DFT results

Q: What does HISS give for C on O's site next to a vacancy of O in monoclinic HfO2 in P21/c (on the O site with 4 Hf neighbours at a mean 2.20 Å and the O site with 3 Hf neighbours at a mean 2.08 Å, net spin 1 μB at charge +1 and 0 μB at charge 0) (remark: one charge is never the lowest (negative U); such values missed their lab check)?
A: The emission width at 0 K (electron capture at charge +1) is 0.51 eV.

Q: What does HSE06 hybrid DFT give for the fluorine–vacancy complex (F_O–Va_O) in alpha-quartz SiO2 in P3221 (net magnetization 1 μB (q = +2), 0 μB (q = +1), metastable geometry for q = +2) (remark: one charge is never the lowest (negative U); the pair isn't bound at some charges)?
A: The mass-weighted displacement ΔQ between the charge states (+2/+1) is 4.05 amu^½ Å and the largest displacement of an atom between the charge states (+2/+1) is 0.44 Å.